Relaxed structures from a DFT study of interstitial Li at the perfect basal screw dislocation in AlN (P63mc)

They can include metastable forms and reference structures, such as a clean host or a free molecule. Learned potentials proposed many of the starting structures, and made any amorphous part.

The defect in the dipole's cell (Al288LiN288, charge +1), relaxed in r2SCAN:
577
Lattice="16.2484 -14.9327 1.5532 16.1962 14.9327 -1.5536 0 0 12.4276" pbc="T T T"
N 22.724 7.167 -0.655
Al 10.136 7.761 -0.599
Al 20.933 7.77 -0.479
N 20.936 9.666 -0.458
Al 11.94 10.242 -0.453
N 20.929 4.698 -0.371
Al 11.943 5.282 -0.384
N 11.933 7.177 -0.438
N 17.329 7.181 -0.366
Al 15.534 7.772 -0.36
N 15.538 9.664 -0.363
Al 17.33 10.261 -0.358
N 15.54 4.686 -0.277
Al 17.328 5.29 -0.288
N 17.327 12.155 -0.29
Al 15.535 12.744 -0.266
N 11.925 2.188 -0.158
Al 20.908 2.803 -0.219
N 17.314 2.191 -0.109
Al 15.524 2.79 -0.124
N 15.557 -0.3 0.126
Al 17.339 0.293 0.103
N 20.948 -0.312 0.174
Al 11.953 0.286 0.164
Al 22.712 0.315 0.248
N 3.775 2.206 0.181
Al 29.062 2.794 0.174
N 17.348 -2.785 0.291
Al 15.553 -2.2 0.269
N 25.399 2.182 0.315
N 11.958 -2.8 0.361
Al 20.959 -2.213 0.377
N 10.196 -0.31 0.355
Al 10.171 -2.195 0.505
Al 7.441 2.792 0.517
N 10.158 -5.273 0.625
Al 22.763 -4.681 0.621
N 22.749 -2.778 0.592
N 7.442 4.688 0.58
Al 25.446 5.272 0.602
N 26.392 -5.273 0.928
Al 6.533 -4.67 0.931
N 9.22 7.171 0.939
Al 23.64 7.764 0.873
N 6.52 -2.772 0.96
Al 26.41 -2.198 1.047
Al 23.67 2.784 1.034
N 23.659 4.678 0.975
Al 9.228 5.272 0.953
N 20.023 7.182 1.093
Al 12.84 7.765 1.122
N 12.845 9.657 1.108
Al 20.026 10.259 1.112
N 28.193 -2.799 1.194
Al 4.731 -2.193 1.171
N 26.434 -0.312 1.195
N 9.177 2.188 1.237
N 12.85 4.685 1.196
Al 20.023 5.291 1.183
N 14.636 7.176 1.194
Al 18.23 7.777 1.177
N 18.232 9.669 1.187
Al 14.636 10.253 1.191
Al 6.478 0.329 1.303
N 18.232 4.692 1.272
Al 14.638 5.282 1.259
N 14.637 12.147 1.271
Al 18.227 12.746 1.272
N 4.718 -0.297 1.371
N 31.781 -0.292 1.433
Al 28.191 0.29 1.39
N 14.623 2.19 1.445
N 19.994 2.19 1.386
Al 12.834 2.791 1.38
Al 18.214 2.797 1.409
Al 1.121 0.306 1.458
N 14.652 -12.734 1.666
Al 18.242 -12.13 1.695
N 12.872 -0.305 1.734
N 18.253 -0.301 1.687
Al 14.648 0.29 1.66
Al 20.033 0.298 1.663
N 28.151 2.191 1.714
N 18.257 -10.231 1.838
Al 14.663 -9.651 1.849
N 14.657 -2.789 1.838
Al 18.253 -2.205 1.834
Al 4.682 2.812 1.777
N 12.872 -10.244 1.912
Al 20.049 -9.638 1.925
N 14.655 -7.754 1.913
Al 18.252 -7.165 1.928
N 18.254 -5.268 1.919
Al 14.654 -4.687 1.915
N 20.041 -2.801 1.923
Al 12.861 -2.203 1.885
N 23.745 -0.3 1.936
Al 9.216 0.274 1.898
N 6.436 2.181 1.938
Al 26.379 2.798 1.879
N 20.049 -7.743 2.014
Al 12.859 -7.169 1.985
N 12.862 -5.276 2
Al 20.051 -4.697 1.985
N 9.232 -2.78 2.102
N 26.377 4.682 2.108
Al 6.507 5.273 2.122
N 9.236 -7.763 2.169
Al 23.675 -7.174 2.231
N 23.684 -5.271 2.197
Al 9.243 -4.679 2.193
Al 23.694 -2.199 2.15
N 7.45 -5.267 2.46
Al 25.479 -4.684 2.465
Al 7.451 -2.186 2.501
Al 22.728 5.269 2.539
N 22.723 7.166 2.452
Al 10.137 7.761 2.508
N 25.47 -2.782 2.556
N 10.16 4.682 2.554
Al 20.934 7.776 2.625
N 20.936 9.669 2.648
N 3.821 -2.78 2.724
N 7.498 -0.291 2.71
N 22.654 2.162 2.74
N 20.927 4.689 2.743
Al 11.945 5.281 2.723
N 11.934 7.176 2.669
N 17.329 7.185 2.74
Al 15.533 7.773 2.747
N 15.537 9.664 2.744
Al 11.94 10.242 2.654
Al 17.33 10.261 2.748
Al 29.094 -2.197 2.776
Al 25.466 0.27 2.751
Al 10.151 2.797 2.779
N 15.541 4.686 2.83
Al 17.325 5.298 2.808
N 17.327 12.155 2.817
Al 15.535 12.744 2.841
N 29.099 -0.302 2.93
N 11.928 2.189 2.949
Al 20.904 2.793 2.897
N 2.026 -0.289 2.985
Al 3.807 0.316 2.973
Al 30.877 0.299 3.004
N 17.309 2.195 2.985
Al 15.517 2.792 2.976
N 17.343 -12.728 3.225
Al 15.555 -12.137 3.237
N 20.988 -0.351 3.225
N 15.561 -0.299 3.238
Al 17.343 0.297 3.211
Al 11.947 0.287 3.266
Al 22.74 0.311 3.345
N 3.774 2.207 3.288
Al 29.063 2.794 3.282
N 15.563 -10.239 3.387
Al 17.355 -9.645 3.399
N 17.352 -2.777 3.401
Al 15.552 -2.201 3.375
N 25.402 2.183 3.42
N 20.958 -10.222 3.479
Al 11.968 -9.65 3.493
N 11.95 -7.755 3.546
N 17.353 -7.747 3.475
Al 15.556 -7.166 3.466
N 15.56 -5.27 3.469
Al 17.352 -4.682 3.463
N 11.955 -2.801 3.465
Al 20.978 -2.253 3.458
N 10.192 -0.31 3.459
Al 20.962 -7.166 3.584
N 20.968 -5.262 3.561
Al 11.953 -4.693 3.559
Al 10.169 -2.195 3.61
Al 7.441 2.792 3.624
Al 10.154 -7.17 3.706
N 10.157 -5.273 3.731
Al 22.77 -4.687 3.727
N 22.762 -2.788 3.694
N 7.442 4.689 3.687
Al 25.45 5.274 3.708
N 22.756 -7.758 3.761
N 26.391 -5.273 4.036
Al 6.533 -4.668 4.037
N 9.219 7.172 4.046
Al 23.642 7.768 3.977
N 6.52 -2.771 4.066
Al 23.679 2.787 4.142
N 23.662 4.682 4.081
Al 9.227 5.272 4.06
Al 26.406 -2.198 4.155
N 20.023 7.192 4.198
Al 12.84 7.765 4.229
N 12.845 9.657 4.215
Al 20.027 10.261 4.219
N 28.19 -2.799 4.302
Al 4.731 -2.193 4.277
N 26.425 -0.311 4.305
N 9.178 2.188 4.344
N 12.853 4.684 4.304
Al 20.027 5.31 4.285
N 14.637 7.174 4.302
Al 18.228 7.782 4.283
N 18.232 9.672 4.293
Al 14.636 10.254 4.298
Al 6.478 0.329 4.409
N 18.233 4.708 4.377
Al 14.641 5.281 4.368
N 14.637 12.148 4.378
Al 18.228 12.746 4.378
N 4.718 -0.297 4.478
N 31.781 -0.292 4.54
Al 28.186 0.289 4.499
N 19.978 2.147 4.536
Al 12.837 2.791 4.489
Al 18.188 2.84 4.475
Al 1.121 0.307 4.565
N 14.633 2.189 4.556
Al 20.107 0.177 4.703
N 14.653 -12.734 4.773
Al 18.242 -12.13 4.802
N 12.858 -0.308 4.835
N 18.268 -0.28 4.82
Al 14.625 0.288 4.756
N 28.152 2.19 4.821
N 18.257 -10.23 4.945
N 14.648 -2.798 4.938
Al 18.254 -2.208 4.945
Al 4.682 2.812 4.883
N 12.872 -10.244 5.019
Al 14.664 -9.65 4.956
Al 20.048 -9.636 5.032
N 14.655 -7.752 5.02
Al 18.254 -7.159 5.035
N 18.258 -5.257 5.027
Al 14.65 -4.693 5.019
N 20.052 -2.773 5.032
Al 12.854 -2.205 4.99
Al 9.216 0.274 5.006
N 6.436 2.181 5.044
Al 26.381 2.798 4.988
N 20.049 -7.74 5.121
Al 12.858 -7.17 5.092
N 12.859 -5.278 5.106
Al 20.056 -4.684 5.097
N 23.718 -0.299 5.054
N 9.233 -2.779 5.209
N 26.377 4.682 5.215
Al 6.506 5.273 5.229
N 9.237 -7.761 5.275
Al 23.674 -7.172 5.341
N 23.682 -5.268 5.308
Al 9.244 -4.678 5.3
Al 23.686 -2.197 5.261
N 7.45 -5.265 5.565
Al 25.477 -4.683 5.574
Al 7.451 -2.185 5.608
Al 22.741 5.284 5.644
N 22.726 7.176 5.558
Al 10.136 7.762 5.615
N 25.464 -2.78 5.664
N 10.16 4.683 5.66
Al 20.934 7.778 5.734
N 3.822 -2.779 5.831
N 7.498 -0.291 5.816
N 22.68 2.174 5.838
N 20.935 4.716 5.839
Al 11.945 5.282 5.829
N 11.933 7.176 5.775
N 17.33 7.187 5.847
N 20.936 9.671 5.755
Al 11.939 10.242 5.761
Al 29.093 -2.197 5.883
Al 25.454 0.271 5.864
Al 10.151 2.797 5.886
N 15.55 4.677 5.937
Al 17.326 5.304 5.926
Al 15.533 7.776 5.853
N 15.537 9.666 5.851
Al 17.33 10.263 5.856
N 17.327 12.156 5.924
Al 15.534 12.744 5.948
N 29.098 -0.301 6.037
Al 20.972 2.849 5.99
N 2.026 -0.289 6.092
Al 3.807 0.316 6.08
Al 30.876 0.299 6.111
Li 19.09 1.423 6.137
N 11.929 2.187 6.055
N 17.346 2.167 6.122
Al 15.532 2.783 6.092
N 17.343 -12.728 6.331
Al 15.556 -12.137 6.344
N 15.494 -0.328 6.341
Al 17.237 0.204 6.336
N 20.928 -0.291 6.398
Al 11.947 0.285 6.377
N 3.774 2.207 6.394
Al 29.063 2.794 6.389
N 15.564 -10.238 6.494
Al 17.355 -9.643 6.505
N 17.342 -2.771 6.505
Al 15.527 -2.229 6.484
Al 22.715 0.321 6.473
N 25.407 2.184 6.529
N 20.957 -10.222 6.585
Al 11.969 -9.65 6.6
N 17.352 -7.745 6.58
Al 15.556 -7.164 6.574
N 15.557 -5.265 6.577
Al 17.35 -4.681 6.572
N 11.957 -2.801 6.574
Al 20.96 -2.211 6.595
N 10.192 -0.31 6.568
N 11.95 -7.755 6.653
Al 20.961 -7.164 6.691
N 20.966 -5.26 6.669
Al 11.953 -4.694 6.667
Al 10.169 -2.195 6.718
Al 7.442 2.792 6.73
Al 10.154 -7.169 6.813
N 10.157 -5.272 6.838
Al 22.763 -4.677 6.835
N 22.747 -2.772 6.804
N 7.442 4.689 6.793
Al 25.451 5.274 6.817
N 22.754 -7.758 6.868
N 26.39 -5.272 7.143
Al 6.534 -4.668 7.144
Al 23.643 7.768 7.088
N 6.521 -2.77 7.174
N 23.662 4.683 7.188
Al 9.227 5.273 7.166
N 9.218 7.173 7.152
Al 26.404 -2.197 7.263
Al 23.686 2.789 7.259
N 20.022 7.19 7.305
Al 12.84 7.766 7.336
N 12.845 9.657 7.322
Al 20.027 10.261 7.327
N 28.189 -2.798 7.408
Al 4.731 -2.193 7.384
N 26.424 -0.311 7.412
N 12.853 4.684 7.41
Al 20.023 5.306 7.399
N 14.637 7.175 7.406
Al 18.228 7.783 7.393
N 18.232 9.672 7.4
Al 14.636 10.255 7.405
Al 6.479 0.329 7.516
N 9.178 2.188 7.451
N 18.224 4.717 7.494
Al 14.641 5.281 7.474
N 14.636 12.148 7.484
Al 18.228 12.746 7.486
N 4.719 -0.297 7.585
N 31.781 -0.291 7.646
Al 28.185 0.289 7.606
N 19.972 2.192 7.588
Al 12.837 2.791 7.593
Al 1.121 0.306 7.671
N 14.632 2.187 7.66
Al 18.171 2.857 7.706
N 14.653 -12.734 7.88
Al 18.242 -12.13 7.909
N 18.249 -0.287 7.888
Al 14.623 0.288 7.888
N 28.152 2.19 7.928
N 12.857 -0.308 7.95
Al 20.062 0.254 7.973
Al 4.683 2.811 7.99
N 12.872 -10.244 8.127
N 18.257 -10.23 8.051
Al 14.664 -9.65 8.063
Al 20.048 -9.637 8.139
N 14.655 -7.753 8.127
Al 18.253 -7.16 8.142
N 18.256 -5.26 8.133
Al 14.65 -4.692 8.134
N 14.647 -2.796 8.058
N 20.044 -2.776 8.148
Al 12.853 -2.205 8.103
Al 18.249 -2.205 8.055
Al 9.217 0.274 8.114
Al 26.382 2.797 8.095
N 20.049 -7.741 8.227
Al 12.858 -7.17 8.2
N 12.859 -5.278 8.214
Al 20.054 -4.683 8.207
N 23.721 -0.297 8.162
N 6.437 2.181 8.15
N 9.234 -2.779 8.317
N 26.377 4.681 8.323
Al 6.507 5.273 8.335
N 9.237 -7.761 8.383
Al 23.673 -7.17 8.446
N 23.681 -5.266 8.412
Al 9.244 -4.678 8.408
Al 23.684 -2.195 8.371
N 7.451 -5.264 8.674
Al 25.476 -4.681 8.681
Al 7.452 -2.185 8.716
N 22.723 7.169 8.665
Al 10.136 7.762 8.721
N 25.463 -2.779 8.771
N 10.16 4.683 8.766
Al 22.727 5.273 8.752
Al 20.933 7.775 8.843
N 3.822 -2.778 8.938
N 7.499 -0.291 8.924
N 22.649 2.167 8.939
N 20.925 4.697 8.945
Al 11.945 5.282 8.936
N 11.934 7.177 8.882
N 20.936 9.669 8.863
Al 11.939 10.243 8.868
Al 29.093 -2.197 8.99
Al 25.453 0.27 8.972
Al 10.151 2.797 8.992
N 15.539 4.688 9.045
Al 17.32 5.309 9.045
N 17.327 7.192 8.957
Al 15.531 7.776 8.961
N 15.536 9.667 8.957
Al 17.33 10.261 8.963
N 17.327 12.155 9.031
N 29.097 -0.301 9.143
Al 20.902 2.805 9.104
Al 15.535 12.744 9.054
N 2.026 -0.289 9.199
Al 3.807 0.315 9.187
Al 30.876 0.298 9.218
N 11.928 2.189 9.161
N 17.301 2.198 9.234
Al 15.512 2.793 9.207
N 17.343 -12.728 9.438
N 15.554 -0.3 9.444
Al 17.334 0.298 9.432
Al 15.555 -12.138 9.451
N 20.958 -0.32 9.53
Al 11.948 0.287 9.488
N 3.775 2.206 9.501
Al 29.063 2.793 9.497
N 15.563 -10.239 9.601
Al 17.355 -9.645 9.612
N 17.347 -2.782 9.611
Al 15.55 -2.202 9.591
Al 22.722 0.315 9.587
N 25.394 2.185 9.631
N 20.958 -10.222 9.691
Al 11.969 -9.65 9.708
N 17.352 -7.748 9.686
Al 15.556 -7.167 9.682
N 15.558 -5.271 9.685
Al 17.351 -4.683 9.68
N 11.956 -2.801 9.683
Al 20.962 -2.222 9.713
N 10.193 -0.31 9.677
N 11.951 -7.755 9.761
Al 20.961 -7.166 9.798
N 20.966 -5.264 9.775
Al 11.953 -4.693 9.776
Al 10.169 -2.195 9.827
Al 7.442 2.791 9.837
Al 10.155 -7.17 9.921
N 10.158 -5.273 9.946
Al 22.764 -4.681 9.943
N 22.751 -2.78 9.913
N 7.442 4.688 9.899
Al 25.446 5.272 9.923
N 22.755 -7.758 9.974
N 26.39 -5.272 10.249
Al 23.64 7.765 10.194
Al 6.533 -4.668 10.252
N 6.521 -2.771 10.281
N 23.657 4.681 10.294
Al 9.227 5.272 10.273
N 9.219 7.172 10.259
Al 26.405 -2.196 10.37
Al 23.663 2.787 10.355
N 20.022 7.184 10.412
Al 12.839 7.766 10.443
N 12.845 9.657 10.428
Al 20.027 10.26 10.434
N 28.189 -2.798 10.515
Al 4.731 -2.193 10.492
N 26.424 -0.309 10.518
N 12.849 4.685 10.518
Al 20.022 5.294 10.504
N 14.635 7.177 10.515
Al 18.23 7.781 10.502
N 18.232 9.671 10.508
Al 14.636 10.254 10.512
Al 6.48 0.328 10.624
N 9.178 2.188 10.557
N 18.23 4.695 10.593
Al 14.636 5.284 10.583
N 14.638 12.147 10.591
Al 18.228 12.745 10.593
N 4.719 -0.297 10.692
Al 28.185 0.289 10.712
N 19.992 2.193 10.697
Al 12.832 2.791 10.704
N 31.782 -0.292 10.753
Al 1.122 0.306 10.778
N 14.62 2.19 10.77
Al 18.213 2.8 10.754
N 14.653 -12.734 10.987
Al 18.242 -12.131 11.016
N 18.249 -0.3 11.001
Al 14.645 0.29 10.984
Al 20.03 0.302 11.02
N 28.148 2.19 11.034
N 12.87 -0.306 11.054
Al 4.682 2.811 11.097
N 12.872 -10.245 11.234
N 18.257 -10.231 11.158
Al 14.664 -9.651 11.17
Al 20.049 -9.639 11.245
N 14.655 -7.755 11.234
Al 18.253 -7.164 11.249
N 18.256 -5.267 11.24
Al 14.654 -4.687 11.238
N 14.655 -2.79 11.16
Al 12.86 -2.203 11.208
Al 18.251 -2.203 11.159
Al 9.218 0.275 11.222
Al 26.374 2.796 11.201
N 20.049 -7.744 11.333
Al 12.859 -7.169 11.307
N 12.862 -5.277 11.321
Al 20.053 -4.69 11.314
N 20.042 -2.792 11.256
N 23.728 -0.3 11.267
N 6.437 2.181 11.258
N 9.233 -2.78 11.424
N 26.375 4.681 11.429
Al 6.508 5.271 11.442
N 9.236 -7.763 11.49
N 23.682 -5.268 11.52
Al 9.244 -4.679 11.515
Al 23.685 -2.197 11.478
Al 23.674 -7.172 11.553
N 7.45 -5.267 11.78
Al 25.477 -4.682 11.787
Al 7.452 -2.186 11.823
N 25.465 -2.78 11.879
N 10.159 4.683 11.874
Al 22.727 5.27 11.86
N 3.822 -2.779 12.045
N 7.5 -0.291 12.032
N 22.657 2.167 12.048
Al 29.095 -2.197 12.096
Al 25.453 0.268 12.082
Al 10.15 2.797 12.1
N 29.1 -0.301 12.249
N 2.026 -0.29 12.306
Al 3.807 0.315 12.294
Al 30.878 0.299 12.324
N 17.343 -12.729 12.545
Al 15.556 -12.138 12.558
N 15.563 -10.24 12.708
Al 17.355 -9.646 12.719
N 20.958 -10.223 12.799
Al 11.967 -9.651 12.814
N 17.352 -7.749 12.794
Al 15.556 -7.166 12.788
N 15.558 -5.27 12.791
Al 17.351 -4.684 12.784
N 11.95 -7.755 12.867
Al 20.963 -7.171 12.903
N 20.968 -5.272 12.881
Al 11.955 -4.693 12.881
Al 10.154 -7.17 13.027
N 22.756 -7.762 13.081
